Calculated properties

At the DFT-r2SCAN level, tetragonal ordered Zn2AsI0.5Br0.5 in I-4, No. 82 (-1.6% biaxial strain in the (100) plane) shows a c-axis lattice parameter of 11.71 Å, a ρ_calc of 4.973 g/cm³, a ⟨dNN⟩ of 2.466 Å, a shortest I–X distance (X in the first shell) of 2.825 Å, a d_max from I to its first coordination shell of 2.833 Å and a relative change in the (100) interplanar spacing of 1.921 %.
At the DFT-r2SCAN level, LaLuCu2O2Se2 in P4mm (-0.8% uniaxial strain along [100]) shows a c-axis lattice parameter of 8.806 Å, a ρ_calc of 7.746 g/cm³, a ⟨dNN⟩ of 2.366 Å, a shortest Se–X distance (X in the first shell) of 2.482 Å, a d_max from Se to its first coordination shell of 2.515 Å and an average strain perpendicular to the loading direction of 0.237 %.
According to DFT-r2SCAN, rhombohedral NiTiSi4 in R-3m, No. 166 (-1.5% uniaxial strain along [11-20]) has a c-axis lattice parameter of 22.73 Å, a ρ_calc of 4.174 g/cm³, a ⟨dNN⟩ of 2.351 Å, a shortest Si–X distance (X in the first shell) of 2.276 Å, a d_max from Si to its first coordination shell of 3.006 Å and an average strain perpendicular to the loading direction of 0.426 %.
According to DFT-r2SCAN, tetragonal Zn2Ba2AsSbF2 in P4mm, No. 99 (-1.5% uniaxial strain along [100]) has a c-axis lattice parameter of 9.787 Å, a ρ_calc of 5.863 g/cm³, a ⟨dNN⟩ of 2.631 Å, a shortest F–X distance (X in the first shell) of 2.624 Å, a d_max from F to its first coordination shell of 2.658 Å and an average strain perpendicular to the loading direction of 0.423 %.
At the DFT-r2SCAN level, hexagonal ScHf2N in P6_3/mmc, No. 194 (+2.4% uniaxial strain along [11-20]) shows a c-axis lattice parameter of 15.61 Å, a ρ_calc of 9.642 g/cm³, a ⟨dNN⟩ of 2.487 Å, a d_max from Sc to its first coordination shell of 3.306 Å and an average strain perpendicular to the loading direction of -0.518 %.
At the DFT-r2SCAN level, trigonal IrBaSiO6 in P312, No. 149 (-1% uniaxial strain along [11-20]) shows a c-axis lattice parameter of 5.820 Å, a ρ_calc of 6.066 g/cm³, a ⟨dNN⟩ of 1.903 Å, a shortest O–X distance (X in the first shell) of 1.786 Å, a d_max from O to its first coordination shell of 1.933 Å and an average strain perpendicular to the loading direction of 0.349 %.
At the DFT-HSE06 level, B5PAsSb3 in R3m (-1.5% biaxial strain in the (10-10) plane) shows a c-axis lattice parameter of 42.79 Å, a ρ_calc of 5.684 g/cm³, a ⟨dNN⟩ of 2.086 Å, a shortest B–X distance (X in the first shell) of 1.918 Å, a d_max from B to its first coordination shell of 2.248 Å and a relative change in the (10-10) interplanar spacing of 0.538 %.
In the lab, unstrained BaO2 (tetragonal, I4/mmm) shows a density of 5.43 g/cm³. According to DFT-PBEsol, orthorhombic barium peroxide in Cmcm, No. 63 (-2.4% uniaxial strain along [010]) has a c-axis lattice parameter of 5.162 Å, a ρ_calc of 4.759 g/cm³, a ⟨dNN⟩ of 1.851 Å, a shortest O–X distance (X in the first shell) of 1.474 Å and a d_max from O to its first coordination shell of 1.474 Å.
According to DFT-r2SCAN, KNaTeBr6 in P312 (+0.5% uniaxial strain along [11-20]) has a c-axis lattice parameter of 7.007 Å, a ρ_calc of 3.370 g/cm³, a ⟨dNN⟩ of 2.816 Å, a shortest Br–X distance (X in the first shell) of 2.728 Å, a d_max from Br to its first coordination shell of 3.310 Å and an average strain perpendicular to the loading direction of -0.207 %.
At the DFT-r2SCAN level, tetragonal AlInCuLiTe4 in I-4, No. 82 (+3% uniaxial strain along [110]) shows a c-axis lattice parameter of 12.30 Å, a ρ_calc of 4.930 g/cm³, a ⟨dNN⟩ of 2.661 Å, a shortest Cu–X distance (X in the first shell) of 2.608 Å, a d_max from Cu to its first coordination shell of 2.643 Å and an average strain perpendicular to the loading direction of -0.822 %.
At the DFT-r2SCAN level, Pb3Sn2S2Se3 in R3m (-1.5% biaxial strain in the (11-20) plane) shows a c-axis lattice parameter of 52.03 Å, a ρ_calc of 7.111 g/cm³, a ⟨dNN⟩ of 2.949 Å, a shortest Se–X distance (X in the first shell) of 2.972 Å, a d_max from Se to its first coordination shell of 3.080 Å and a relative change in the (11-20) interplanar spacing of 0.676 %.
At the DFT-HSE06 level, HgSc4As4Se in R3m (-1.5% uniaxial strain along [11-20]) shows a c-axis lattice parameter of 52.73 Å, a ρ_calc of 4.424 g/cm³, a ⟨dNN⟩ of 2.610 Å, a shortest Se–X distance (X in the first shell) of 2.572 Å, a d_max from Se to its first coordination shell of 2.748 Å and an average strain perpendicular to the loading direction of 0.602 %.
At the DFT-r2SCAN level, trigonal Mo2TaSiC4 in P3m1, No. 156 (remark: doubtful: two programs disagree under PBEsol) shows a c-axis lattice parameter of 10.15 Å.
According to DFT-PBEsol, monoclinic ZnMnCl2 in C2/m, No. 12 (remark: doubtful) has a c-axis lattice parameter of 9.270 Å.
At the DFT-r2SCAN level, rhombohedral Sr4Te3 in R-3m, No. 166 (+2% uniaxial strain along [11-20]) shows a c-axis lattice parameter of 45.84 Å, a ρ_calc of 4.155 g/cm³, a ⟨dNN⟩ of 3.331 Å, a shortest Te–X distance (X in the first shell) of 3.323 Å, a d_max from Te to its first coordination shell of 3.362 Å and an average strain perpendicular to the loading direction of -0.511 %.
According to DFT-r2SCAN, tetragonal ordered Ta0.5Nb0.5Mo3 in P4/mmm, No. 123 (+2% biaxial strain in the (100) plane) has a c-axis lattice parameter of 6.499 Å, a ρ_calc of 10.71 g/cm³, a ⟨dNN⟩ of 2.740 Å, a shortest Nb–X distance (X in the first shell) of 2.743 Å, a d_max from Nb to its first coordination shell of 2.807 Å and a relative change in the (100) interplanar spacing of -1.850 %.